Computed values

Q: What does r2SCANh give for Sr5V3O13 (P63/m)?
A: The magnetization M is 0.00 μB per atom.